First-principles data

compound	symmetry	theory	result
Rb2SnSbH	P21/m	r2SCAN+rVV10	effective mass of holes at 4° to the c-axis 0.27 m0; effective hole mass parallel to b 1.1 m0; hole effective mass at 4° from the normal to the bc plane 1.6 m0
pseudowollastonite-type SrGeO3	-	r²SCAN	valence-band hole effective mass at an angle of 9° to the reciprocal axis c* 2.6 m0; effective hole mass parallel to b 6.5 m0; effective mass of holes at 9° to the a-axis 6.8 m0
trigonal CrZnTlF6	P312	r2SCAN+U	ab-plane hole mass 4.7 m0; c-axis hole mass mh,c 2.6 m0
Tl2S3	Cmc21	r2SCAN+rVV10	a-axis hole effective mass 1.2 m0; effective hole mass parallel to b 1.5 m0; c-axis hole mass mh,c 2.5 m0
Mg2SiSe4	I-42m	r2SCAN+rVV10	ab-plane hole mass 1.3 m0; c-axis hole mass mh,c 2.3 m0
monoclinic ReMgLi4O6	C2	r²SCAN	effective hole mass parallel to b 6.0 m0; hole effective mass at 5° from the normal to the bc plane 13 m0; effective mass of holes at 5° to the c-axis 46 m0
monoclinic InLa2N3	C2/c	r²SCAN	effective mass of holes at 18° to the a-axis 1.4 m0; valence-band hole effective mass at an angle of 18° to the reciprocal axis c* 1.9 m0; effective hole mass parallel to b 4.1 m0
monoclinic PuPtCa2O6	C2/m	r²SCAN	c-axis hole mass mh,c 1.6 m0; effective hole mass parallel to b 1.8 m0